Formula	Space group	Functional	Lowest optical phonon frequency at Γ (imaginary shown as negative) [cm-1]
rhombohedral Ga<sub>4</sub>NP<sub>2</sub>Bi	R3m	r2SCAN	23.31